## five-coordinate site of α-AlF3(01-12), reaction Al* + CO(g) → Al(CO)* at a top Al atom (originally bonded to 5 F), cell area 1.92 nm²
ωB97M-V//r2SCAN+rVV10 results
remark: not checked against measurements
reaction energy of the ligand's uptake: -0.90 eV

## gas-phase oxidative addition Ru(PhEt) + CH3CH2I → Ru(C2H5)(PhEt)I, PhEt: ethylbenzene
PW6B95-D3(BJ) on a saddle from the learned potential OrbMol-v2 results
remark: not checked against measurements; DFT didn't confirm this saddle; backside and radical paths weren't searched
transition-state electronic energy relative to the separated reactants (singlet path): -47.4 kJ/mol
transition-state electronic energy relative to the separated reactants (triplet path): -62.1 kJ/mol

## AlSb (space group F-43m), Cr on Al's site
r2SCAN+rVV10 with HSE06 band edges results
remark: this method missed its lab check
highest stable charge: 1 e
lowest stable charge: -2 e

## Si-terminated C54-TiSi2(111) with subsurface interstitial H, axes a < b < c, 1.5 H atoms/nm², most stable site 2.15 to 4.3 Å deep
rev-vdW-DF2 results
remark: this method missed its lab check on pure metals; the clean surface is partly reconstructed
absorption energy (H taken from gaseous ½ H2, negative if exothermic): 0.55 eV
energy relative to H on the surface: 0.82 eV

## germanium (space group Fd-3m) substitutionally doped with phosphorus to 2.0×10²⁰ atoms/cm³ (0.463 atomic percent), periodic dopants in the neutral charge state, undoped r2SCAN lattice vectors, spin-orbit effects omitted, bottom of the conduction band taken at L
TASK on r2SCAN geometries results
remark: the same calculation in HSE06 missed its lab check; the sampled k-points may miss some valleys
rise of the absorption edge (undoped host with as many electrons in jellium): 0.296 eV
optical effective mass (undoped host with as many electrons in jellium): 0.140 m_e
unscreened plasma energy (undoped host with as many electrons in jellium): 1.41 eV

## the reaction Mo(CH2CHCH2)4* + O* → Mo(CH2CHCH2)3(CH2CHCH)* + OH* on Mo(110)
harmonic transition-state theory on RPBE//rev-vdW-DF2 results
log10 of the forward rate constant in s⁻¹ (200 °C, per site at unit coverages): -3.8
log10 of the forward rate constant in s⁻¹ (300 °C, per site at unit coverages): -1.1
log10 of the forward rate constant in s⁻¹ (400 °C, per site at unit coverages): 0.9
log10 of the backward rate constant in s⁻¹ (300 °C, per site at unit coverages): -18.5

## oxygen vacancy with incorporated nitrogen near the interface between amorphous HfO2 and the amorphous In3GaZn2O8 beneath it, in the amorphous In3GaZn2O8, 0.5 Å away from interface 1
TASK results
remark: one site in one model; shallow levels aren't counted; includes a wider rearrangement of the stack
stable charge with the Fermi level at the VBM of amorphous In3GaZn2O8: 3 e
stable charge with the Fermi level at the CBM of amorphous In3GaZn2O8: -1 e

## orthorhombic Si2Zr (space group Cmcm), r²SCAN geometry, c < a < b setting
r2SCAN+SOC + Boltzmann transport with a constant mean free path results
remark: the same calculation in r2SCAN missed its lab check; a component's sign depends on the scattering that is assumed; so anisotropic that a polycrystal's value can lie far from the mean
ordinary weak-field Hall coefficient at 295 K (negative if electron-like) (field along a): -18.4 ×10⁻¹⁰ m³/C
ordinary weak-field Hall coefficient at 295 K (negative if electron-like) (field along b): -5.34 ×10⁻¹⁰ m³/C
ordinary weak-field Hall coefficient at 295 K (negative if electron-like) (field along c): -20.2 ×10⁻¹⁰ m³/C
ordinary weak-field Hall coefficient at 295 K (negative if electron-like) (averaged over directions): -14.6 ×10⁻¹⁰ m³/C

## elementary step SiClN(C(CH3)(NCH3))(CH3)* → SiN(C(CH3)(NCH3))(CH3)* + Cl* on the nickel-terminated (100) surface of δ-Ni2Si (lattice parameters b < a < c)
harmonic transition-state theory on RPBE//rev-vdW-DF2 results
remark: the surface itself rearranges
log10 of the forward rate constant in s⁻¹ (200 °C): 10.9
log10 of the forward rate constant in s⁻¹ (300 °C): 11.1
log10 of the forward rate constant in s⁻¹ (400 °C): 11.3
log10 of the backward rate constant in s⁻¹ (300 °C, per site at unit coverages): 8.9

## amorphous In-Ga-Zn-O (In:Ga:Zn = 2:1:1), O atom (bonded to 1 In, 1 Ga and 2 Zn at 1.84 to 2.38 Å), non-defective cell, melt-quench realization 4
r2SCAN results
remark: such values missed their lab check; a learned potential made the glass
quadrupole coupling C_Q of ¹⁷O: 2.22 MHz
field-gradient asymmetry η: 0.78

## scission of surface-bound CH3C(O)NC into surface-bound CH3CO and CN on Cu(111)
optB88-vdW//rev-vdW-DF2 results
remark: the same calculation in rev-vdW-DF2 missed its lab check
activation barrier from the adsorbed reactant: 1.15 eV

## Ag adatom on Ti(0001)
PBEsol results
remark: the program warned about an electronic state
distance to the nearest Ti atom (at the easiest hop's saddle): 2.69 Å
height above the clean surface's outermost atom (at the easiest hop's saddle): 2.05 Å
magnitude of its Hirshfeld spin moment (at the easiest hop's saddle): 0.02 μB

## cyclo[CH(Si)CHCHCHCH] adsorbed on the Si-terminated (011) surface of MnP-type RhSi (b < a < c)
optB88-vdW//rev-vdW-DF2 results
remark: the same calculation in rev-vdW-DF2 missed its lab check
formation energy (against SiH4(g), CH4(g) and H2(g)): 4.57 eV

## elementary step cyclo[C(CC)CHCHCCHCH]* + O* -> cyclo[C(CC)CCHCCHCH]* + OH* on the Ru(10-11) surface
RPBE//rev-vdW-DF2 results
activation barrier from the separately adsorbed reactants: 1.92 eV

## Hf0.5Zr0.5O2:(Al,F) in the polar Pca2₁ phase, 3.12% cation-site Al and 1.56% anion-site F, fully relaxed, single Zr16Hf15AlO63F SQS
HSE06 results
mean static permittivity (at fixed strain): 22.7
static permittivity along the long axis a (at fixed strain): 19.3
static permittivity along b (at fixed strain): 24.5
static permittivity along the polar axis c (at fixed strain): 24.3

## freestanding HfO2 membrane with (101) faces and 8 cation layers, derived from the polar oIII polymorph (Pca2_1), c as the polar axis, uptake of 2 H2O per surface plus transfer of 1 H⁺ from the positive to the negative surface, cell area 36 Å²
r2SCAN+rVV10 results
remark: not checked against measurements; sensitive to the arrangement of H; the k-mesh can miss a band edge
ionisation energy (polarization's positive face): 6.75 eV
ionisation energy (polarization's negative face): 5.29 eV
electron affinity (polarization's positive face): 2.24 eV
electron affinity (polarization's negative face): 0.77 eV
theoretical band gap (counting any surface states): 4.52 eV